DFT results

At the r²SCAN level, orthorhombic VBa₂S₃F₂ (#62) (300 K) shows a median free path (heat carriers) of 34 nm, a median speed (heat carriers) of 2.1 km/s and a median lifetime (heat carriers) of 14 ps.
According to r²SCAN, cubic MgMnCr₄Se₈ (magnesium manganese chromium selenide) (#216) (600 K) has a median free path (heat carriers) of 52 nm, a median speed (heat carriers) of 2.4 km/s and a median lifetime (heat carriers) of 21 ps.
According to r²SCAN, rhombohedral La₆RhO₁₂ (lanthanum rhodium oxide) (#148) (600 K) has a median free path (heat carriers) of 25 nm, a median speed (heat carriers) of 2.7 km/s and a median lifetime (heat carriers) of 7.3 ps.
At the r²SCAN+rVV10 level, wurtzite GaSb (#186) (300 K) shows a median free path (heat carriers) of 260 nm, a median speed (heat carriers) of 2.1 km/s and a median lifetime (heat carriers) of 140 ps.
According to r²SCAN+U, triclinic NiCaP₂O₇ (#2) (600 K) has a median free path (heat carriers) of 1.8 nm, a median speed (heat carriers) of 2.9 km/s and a median lifetime (heat carriers) of 0.65 ps.
According to r²SCAN+U, FeSnF6 (P-1) (at 300 K) has a median free path (heat carriers) of 11 nm, a median speed (heat carriers) of 2.6 km/s and a median lifetime (heat carriers) of 4.2 ps.
According to r²SCAN, baddeleyite-type NbON (600 K) has a median free path (heat carriers) of 19 nm, a median speed (heat carriers) of 4.1 km/s and a median lifetime (heat carriers) of 4.2 ps.
According to r²SCAN, tetragonal intermetallic Nb₂Al (#136) (300 K) has a median free path (heat carriers) of 100 nm, a median speed (heat carriers) of 3.4 km/s and a median lifetime (heat carriers) of 30 ps.